First-principles data

DFT-HSE06 run on CuK2Rb3As2 (space group R-3m, No. 166) finished: bulk modulus K = 18 GPa
MACE-MPA-0 (machine-learned potential) run on PtCoFe4Ni6 (space group P1, No. 1) finished: bulk modulus K = 189 GPa
PET-OMAD-S (machine-learned potential) run on GaB4As4Sb (space group I-4) finished: bulk modulus K = 111 GPa
DFT-PBEsol run on Zn8Cu3Sr3 (space group Immm, No. 71) finished: bulk modulus K = 39 GPa
PET-OMat-S+D3(BJ) (machine-learned potential) run on K8NaLi3P4 (space group Imm2) finished: bulk modulus K = 20 GPa
DFT-PBEsol run on AuInTe4 (space group P-1) finished: bulk modulus K = 50 GPa
PET-OMat-S (machine-learned potential) run on Sn3Pd2 (space group P63/mmc, No. 194) finished: bulk modulus K = 83 GPa
PET-MAD-S 1.6 (machine-learned potential) run on SnGeSeTe (space group R3m, No. 160) (remark: doubtful: it relaxed to a cell whose proportions differ from the given one's by over 8%) finished: bulk modulus K = 27 GPa
PBEsol+D3(BJ) run on Ca3PClBr2 (space group P4/mmm, No. 123) finished: bulk modulus K = 44 GPa
DFT-r2SCAN run on Al2CuPSe2 (space group F222, No. 22) finished: bulk modulus K = 79 GPa
DFT-PBEsol run on Cu2TlKCl4 (space group I222, No. 23) finished: bulk modulus K = 15 GPa
DFT-r2SCAN run on AlMg2NaS4 (space group I-42m, No. 121) finished: bulk modulus K = 51 GPa
PET-MAD-S 1.6 (machine-learned potential) run on Cd3Hg2Se2S3 (space group Imm2) finished: bulk modulus K = 53 GPa
DFT-r2SCAN run on Zn3SiGe2P6 (space group C2, No. 5) finished: bulk modulus K = 88 GPa
MACE-MPA-0 (machine-learned potential) run on CdHg3STe3 (space group Amm2) finished: bulk modulus K = 36 GPa
DFT-PBEsol run on Pt2Ni8Ga (space group C2/m) finished: bulk modulus K = 229 GPa
MACE-MPA-0 (machine-learned potential) run on AlZnAu2La (space group F222, No. 22) finished: bulk modulus K = 80 GPa
MACE-MPA-0 (machine-learned potential) run on FeNi6 (space group R-3) finished: bulk modulus K = 203 GPa
PET-OMat-S (machine-learned potential) run on SnAg2BeTe4 (space group I-4, No. 82) finished: bulk modulus K = 41 GPa
DFT-PBEsol run on AlGaSc3N5 (space group Imm2, No. 44) finished: bulk modulus K = 217 GPa
MACE-MPA-0 (machine-learned potential) run on PbScIO6 (space group P312, No. 149) finished: bulk modulus K = 83 GPa
DFT-r2SCAN run on AlNi4V (space group C2/m, No. 12) finished: bulk modulus K = 210 GPa
MACE-MPA-0 (machine-learned potential) run on CuPSe (space group Pnma, No. 62) finished: bulk modulus K = 54 GPa
DFT-PBEsol run on Co3MoNb3 (space group P6mm, No. 183) finished: bulk modulus K = 241 GPa